Simulation summary

When a Ruddlesden-Popper Sr3Ti2O7 supercell (2 f.u.) containing 1 La on the Sr sublattice and 1 Sc on the Ti sublattice (lowest arrangement found, stress-free, space group P1, the ideal Ruddlesden-Popper cell's axes a ≤ b, single domain at 0 K and fixed strain) is calculated with LDA (remark: the same calculation in r2SCAN+rVV10 missed its lab check; the cell is polar, so this may be a frozen ferroelectric's response), the mean static relative permittivity is 50.6, the static κ along the a axis is 72.4, the b-axis static dielectric constant is 55.6 and the c-axis static dielectric constant is 23.8.
When polar orthorhombic Hf0.5Zr0.5O2 (space group 29) with cation-site Gd at 6.25% and compensating O vacancies on 1.56% of the O sublattice ((001)-oriented film at +3% biaxial strain, single Hf15Zr15Gd2O63 special quasirandom structure) is calculated with GGA-PBEsol (remark: not checked against measurements), the mean strain-clamped static permittivity, electronic plus ionic is 28.9, the low-frequency dielectric constant along the growth direction at constant strain is 30.1, the ⟨ε_∞⟩ is 5.23, the long-axis (a) static dielectric constant, strain-clamped is 22.9, the ε_22^S (static) is 33.9 and the polar-axis (c) static dielectric constant, strain-clamped is 30.1.
We ran r2SCAN+rVV10 with PBEsol's Born charges and ε∞ on Ba-doped SrTiO3 perovskite (4 Ba replacing Sr per 8 f.u.) (one quasi-random cell, (001) film at +2% biaxial strain, space group Ama2, pseudocubic axes a ≤ b, single domain at 0 K and fixed strain) (remark: this method missed its lab check; for one orientation of the dopants; the cell is polar, so this may be a frozen ferroelectric's response; omits the quantum motion that keeps real SrTiO3 non-polar) and found that its mean static relative permittivity is 63.0, its out-of-plane static κ is 108, its static κ along the a axis is 40.5, its b-axis static dielectric constant is 40.5 and its c-axis static dielectric constant is 108.
We ran LDA on rutile TiO2 ((001) epilayer, in-plane biaxial strain +1%, space group P42/mnm, rutile prototype axes a ≤ b, monodomain, strain clamped, T = 0 K) (remark: the same calculation in r2SCAN+rVV10 missed its lab check; undoped rutile TiO2 comes out much too soft) and found that its mean static relative permittivity is 365, its out-of-plane static κ is 520, its static κ along the a axis is 289, its b-axis static dielectric constant is 289 and its c-axis static dielectric constant is 520.
We ran LDA on polar Pca2₁ HfO2 with cation-site fractions of 6.25% Si and 6.25% Ce (fully relaxed, single Hf28Si2Ce2O64 SQS) and found that its mean strain-clamped static permittivity, electronic plus ionic is 23.7, its long-axis (a) static dielectric constant, strain-clamped is 19.4, its ε_22^S (static) is 25.1 and its polar-axis (c) static dielectric constant, strain-clamped is 26.6.
We ran r2SCAN+rVV10 on monoclinic (P21/c) Hf0.5Zr0.5O2 with N on 3.12% of the anion sites and compensating vacancies on 1.56% of the O sites (clamped to the polar phase's (001) plane at +2% biaxial strain, in its own lowest orientation, one quasi-random Hf16Zr16O61N2 cell) (remark: not checked against measurements) and found that its mean strain-clamped static permittivity, electronic plus ionic is 18.4, its strain-clamped static permittivity along the film normal, with both the long axis and the twofold axis in the plane of the film is 20.3, its ⟨ε_∞⟩ is 4.79, its lowest principal static dielectric constant at constant strain is 15.8, its middle eigenvalue of the static dielectric tensor at fixed strain is 18.9 and its largest principal low-frequency dielectric constant, clamped (fixed strain) is 20.4.
We ran r²SCAN on HfO2 (Pca2₁) doped with Ti at 6.25% of the cation sublattice ((001)-oriented film at -1% biaxial strain, single Hf30Ti2O64 special quasirandom structure) (remark: not checked against measurements) and found that its mean strain-clamped static permittivity, electronic plus ionic is 22.8, its low-frequency dielectric constant along the growth direction at constant strain is 23.5, its ⟨ε_∞⟩ is 4.85, its long-axis (a) static dielectric constant, strain-clamped is 20.2, its ε_22^S (static) is 24.6 and its polar-axis (c) static dielectric constant, strain-clamped is 23.5.
When germanium-alloyed rutile TiO2 containing 2 Ge in place of Ti per 8 formula units (one quasi-random cell, stress-free, space group P1, the ideal rutile cell's axes a ≤ b, single domain at 0 K and fixed strain) is calculated with GGA-PBEsol (remark: the same calculation in r2SCAN+rVV10 missed its lab check; functionals disagree on whether it's polar; the cell is polar, so this may be a frozen ferroelectric's response; undoped rutile TiO2 comes out much too soft), the mean static relative permittivity is 142, the static κ along the a axis is 175, the b-axis static dielectric constant is 178 and the c-axis static dielectric constant is 73.9.
We ran GGA-PBEsol on Zn-doped SrTiO3 perovskite (1 Zn replacing Sr per 8 f.u.) (stress-free, space group Amm2, pseudocubic axes a ≤ b ≤ c, single domain at 0 K and fixed strain) (remark: the same calculation in r2SCAN+rVV10 missed its lab check; the cell is polar, so this may be a frozen ferroelectric's response; omits the quantum motion that keeps real SrTiO3 non-polar) and found that its mean static relative permittivity is 109, its static κ along the a axis is 230, its b-axis static dielectric constant is 48.3 and its c-axis static dielectric constant is 48.3.
When SrTiO3 perovskite with 1 Ca on Ti sites and 1 oxygen vacancy per 4 f.u. (most stable configuration found, fully relaxed cell, monoclinic Cm, pseudocubic a ≤ b ≤ c, monodomain, constant strain, T = 0 K) is calculated with LDA (remark: the same calculation in r2SCAN+rVV10 missed its lab check; the perovskite cell is partly reconstructed; the cell is polar, so this may be a frozen ferroelectric's response; omits the quantum motion that keeps real SrTiO3 non-polar), the mean static relative permittivity is 34.8, the static κ along the a axis is 39.4, the b-axis static dielectric constant is 48.8 and the c-axis static dielectric constant is 16.1.
We ran LDA on polar orthorhombic (Pca21) ZrO2 with Sc on 3.12% of the cation sites and Nb on 3.12% of the cation sites (stress-free, one quasi-random Zr30ScNbO64 cell) and found that its mean strain-clamped static permittivity, electronic plus ionic is 24.9, its long-axis (a) static dielectric constant, strain-clamped is 21.6, its ε_22^S (static) is 27.2 and its polar-axis (c) static dielectric constant, strain-clamped is 25.9.
When polar orthorhombic (Pca21) ZrO2 ((101) layer biaxially strained by -1%) is calculated with GGA-PBEsol (remark: not checked against measurements), the mean strain-clamped static permittivity, electronic plus ionic is 25.5, the low-frequency dielectric constant along the growth direction at constant strain is 25.2, the ⟨ε_∞⟩ is 5.53, the long-axis (a) static dielectric constant, strain-clamped is 22.3, the ε_22^S (static) is 27.3 and the polar-axis (c) static dielectric constant, strain-clamped is 27.0.